Calculated properties

* scandium trialuminide in Pm-3m, #221, Ca incorporated on the Sc sublattice, rich limits from the elemental reference phases or the onset of spontaneous vacancy formation, neglecting secondary compound phases: r²SCAN (remark: not checked against measurements) solution energy (Al-rich, Ca from bulk Ca) -0.51 eV, solution energy (Sc-rich, Ca from bulk Ca) 1.46 eV
* tungsten carbide in P-6m2, #187, one Br atom captured by the W monovacancy, Br neighbouring 6 C and 2 W, vacancy creation included, Br from HBr precursor giving off H2, W removed to its elemental phase: RPBE on rescaled r2SCAN geometries (remark: not checked against measurements) solution energy (without zero-point energy) 9.80 eV, solution energy (with zero-point energy from r2SCAN) 9.80 eV
* additional gold atom in the amorphous Si2N2O matrix, in charge state -1, EF = (E_VBM + E_CBM)/2, averaged over the most favourable site per cell: PBEsol on r2SCAN geometries (remark: not checked against measurements; a learned potential made the glass) solution energy (against bulk Au) 1.73 eV, solution energy (against a free Au atom) -2.00 eV
* an extra Ru atom in amorphous TiSi2O6, charge +2, Fermi level at mid-gap, mean over cells' lowest sites: DD-PBE0 on r2SCAN geometries (remark: not checked against measurements; a learned potential made the glass) solution energy (against a free Ru atom) -3.71 eV
* amorphous phase of HfAl2O5, one Ne atom, min.-energy site, 1 cell, d(center–nearest atom) = 2.3 Å in pristine glass, min. contact d(Ne···O) = 2.46 Å: r2SCAN+rVV10 (remark: not checked against measurements; a learned potential made the glass) solution energy (from the free gas, negative if bound) 0.45 eV, zero-point correction to the solution energy 0.04 eV
* ditungsten carbide in P-31m, #162, Re incorporated on the W sublattice: optB86b-vdW on r2SCAN geometries (remark: not checked against measurements) solution energy (against bulk Re and bulk W) 0.53 eV
* molybdenum mononitride in Pnma, #62, Y incorporated on the Mo sublattice: RPBE on r2SCAN geometries (remark: not checked against measurements; the perfect host can distort, which makes this less sure) solution energy (against bulk Y and bulk Mo) -0.86 eV
* palladium silicide in P-62m, #189, Li at an interstitial site: optB86b-vdW on r2SCAN geometries (remark: not checked against measurements) solution energy (against bulk Li) -0.23 eV
* ZrSi2 in Cmcm, interstitial Cl, most stable site, Cl taken from HCl with release of H2: RPBE on rescaled r2SCAN geometries (remark: not checked against measurements) solution energy (without zero-point energy) 5.00 eV, solution energy (with zero-point energy from r2SCAN) 5.00 eV
* NiAl in Pm-3m, Nb on Ni's site: PBEsol on r2SCAN geometries (remark: not checked against measurements) solution energy (against bulk Nb and bulk Ni) 2.66 eV
* OsAl in Pm-3m, #221, Ru incorporated on the Os sublattice, rich limits from the elemental reference phases or the onset of spontaneous vacancy formation, neglecting secondary compound phases: PBEsol on r2SCAN geometries (remark: not checked against measurements) solution energy (Os-rich, Ru from bulk Ru) -0.54 eV, solution energy (Al-rich, Ru from bulk Ru) -1.24 eV
* additional silicon atom in the amorphous Ti37Al27C36 matrix, relaxation started from the biggest holes in the network, averaged over sites: RPBE on r2SCAN geometries (remark: not checked against measurements; a learned potential made the glass; an estimate, as the glass settled further at some sites) solution energy (against bulk Si) 0.24 eV
* extra Co atom in low-density amorphous SiO2, q = 0, average of the lowest-energy sites of the cells: HSE06 on r2SCAN geometries (remark: not checked against measurements; the glass is a bond-switching model) solution energy (against a free Co atom) -0.33 eV
* nickel disilicide in Fm-3m, #225, Bi incorporated on the Ni sublattice: optB86b-vdW on r2SCAN geometries (remark: not checked against measurements) solution energy (against bulk Bi and bulk Ni) 6.65 eV
* Ta2C in P-3m1, Cr on Ta's site, rich limits set by the pure elements or spontaneous vacancies, ignoring other compounds: PBEsol on r2SCAN geometries (remark: not checked against measurements) solution energy (Ta-rich, Cr from bulk Cr) 1.45 eV, solution energy (C-rich, Cr from bulk Cr) 0.45 eV
* vanadium nitride in P-6m2, #187, Mn incorporated on the N sublattice, rich limits from the elemental reference phases or the onset of spontaneous vacancy formation, neglecting secondary compound phases: PBEsol on r2SCAN geometries (remark: not checked against measurements) solution energy (V-rich, Mn from bulk Mn) 4.48 eV, solution energy (N-rich, Mn from bulk Mn) 7.23 eV
* titanium diboride in P6/mmm, #191, Cr incorporated on the Ti sublattice: r²SCAN (remark: not checked against measurements; may not be converged with the cell's size) solution energy (against bulk Cr and bulk Ti) 2.81 eV
* tantalum carbide in Fm-3m, #225, Bi incorporated on the Ta sublattice, rich limits from the elemental reference phases or the onset of spontaneous vacancy formation, neglecting secondary compound phases: optB86b-vdW on r2SCAN geometries (remark: not checked against measurements) solution energy (Ta-rich, Bi from bulk Bi) 6.94 eV, solution energy (C-rich, Bi from bulk Bi) 6.34 eV
* additional iridium atom in the amorphous Ta2O5 matrix, in charge state +2, EF = (E_VBM + E_CBM)/2, averaged over the most favourable site per cell: PBEsol on r2SCAN geometries (remark: not checked against measurements; a learned potential made the glass) solution energy (against bulk Ir) 2.47 eV, solution energy (against a free Ir atom) -5.90 eV
* amorphous phase of SnO2, one Ar atom, min.-energy site, 1 cell, d(center–nearest atom) = 1.42 Å in pristine glass, min. contact d(Ar···O) = 2.47 Å: rev-vdW-DF2 on r2SCAN+rVV10 geometries (remark: not checked against measurements; a learned potential made the glass; bonds of the glass change) solution energy (from the free gas, negative if bound) 2.23 eV
* Nb4N3 in I4/mmm, #139, Mn incorporated on the N sublattice, lowest-energy inequivalent site: r²SCAN (remark: not checked against measurements) solution energy (against bulk Mn and N2) 6.58 eV
* niobium disilicide in P6222, #180, Ni incorporated on the Si sublattice: optB86b-vdW on r2SCAN geometries (remark: not checked against measurements) solution energy (against bulk Ni and bulk Si) 0.87 eV
* V2N in P-31m, In on N's site, the lowest of the inequivalent sites: optB86b-vdW on r2SCAN geometries (remark: not checked against measurements) solution energy (against bulk In and N2) 9.47 eV
* AuAl2 in Fm-3m, S trapped at a vacancy of Al, S next to 4 Au and 6 Al, including the vacancy's formation, S taken from H2S with release of H2, removed Al referred to the pure element: r²SCAN (remark: not checked against measurements) solution energy (without zero-point energy) 1.83 eV, solution energy (with zero-point energy) 1.73 eV
* one Au interstitial in FSG (SiOF) with 7% F, in charge state +3, EF = (E_VBM + E_CBM)/2, averaged over the most favourable site per cell: r2SCAN+rVV10 on r2SCAN geometries (remark: not checked against measurements; the glass is a bond-switching model; charge or spin leaves the guest in some cells; an electronic state is unsure) solution energy (against bulk Au) 12.07 eV, solution energy (against a free Au atom) 8.25 eV
* additional calcium atom in the amorphous Zn2SiO4 matrix, in charge state +2, EF = (E_VBM + E_CBM)/2, averaged over the most favourable site per cell: r²SCAN (remark: not checked against measurements; a learned potential made the glass) solution energy (against bulk Ca) -5.40 eV, solution energy (against a free Ca atom) -7.50 eV
* Ta4N3 in I4/mmm, F trapped at a vacancy of N, the lowest of the inequivalent N sites, F next to 5 Ta and 4 N, including the vacancy's formation, F taken from HF with release of H2, removed N referred to the pure element: r2SCAN+rVV10 on rescaled r2SCAN geometries (remark: not checked against measurements) solution energy (without zero-point energy) 3.72 eV, solution energy (with zero-point energy from r2SCAN) 3.67 eV
* PtAl2 in Fm-3m, I trapped at a vacancy of Al, I next to 4 Pt and 6 Al, including the vacancy's formation, I taken from I2 gas, removed Al referred to the pure element: PBEsol on rescaled r2SCAN geometries (remark: not checked against measurements) solution energy (without zero-point energy) 2.53 eV, solution energy (with zero-point energy from r2SCAN) 2.55 eV
* amorphous Al3O3N, one Kr atom, at one cell's lowest site, centred 2.1 Å from the nearest atom of the undisturbed glass, closest contact Kr to Al 2.51 Å: r2SCAN on r2SCAN+rVV10 geometries (remark: not checked against measurements; a learned potential made the glass; bonds of the glass change) solution energy (from the free gas, negative if bound) 3.68 eV
* an extra Ni atom in amorphous Al2SiO5, charge 0, mean over cells' lowest sites: r2SCAN+rVV10 on r2SCAN geometries (remark: not checked against measurements; a learned potential made the glass) solution energy (against bulk Ni) 2.30 eV, solution energy (against a free Ni atom) -2.55 eV
* Ni2Al3 in P-3m1, #164, In incorporated on the Al sublattice, lowest-energy inequivalent site: PBEsol on r2SCAN geometries (remark: not checked against measurements) solution energy (against bulk In and bulk Al) 0.92 eV
* an extra In atom in amorphous La2O3, charge +1, Fermi level at mid-gap, mean over cells' lowest sites: HSE06 on r2SCAN geometries (remark: not checked against measurements; a learned potential made the glass; the glass settled further in some cells; this method may prefer other sites) solution energy (against a free In atom) -2.65 eV